When interstitial iron in 3C-SiC (F-43m, no. 216) (charge +2, no free-carrier scattering, 1e20 defects/cm³) is calculated with HSE06 (partly with r²SCAN force constants) + T-matrix and Boltzmann transport (remark: the same calculation in r2SCAN missed its lab check on dopants that give free carriers; the defect's scattering is probably a little low; may not be converged in the phonon mesh), the lattice thermal conductivity at 300 K with a boundary scattering length of 20 nm is 29.9 W m⁻¹ K⁻¹, the lattice thermal conductivity at 300 K with a boundary scattering length of 100 nm is 68.1 W m⁻¹ K⁻¹ and the lattice thermal conductivity at 300 K with a boundary scattering length of 1000 nm is 129 W m⁻¹ K⁻¹.